α-cristobalite SiO2(101) with 4.9 single silanols per nm², band of the antisymmetric N-C stretch of CH3 bonded to N (mixed with the rock of CH3 bonded to C; 2 modes per cell) at the reacting site after the step O-H* + Mo(NtBu)2(NMe2)2 → O-Mo(NtBu)2(NMe2)* + HNMe2, 1.6 nm² cell by DFT (PBEsol) (remark: such values missed their lab check in r2SCAN+rVV10; the product may have lower forms) => harmonic wavenumber (intensity-weighted mean) 1152 cm-1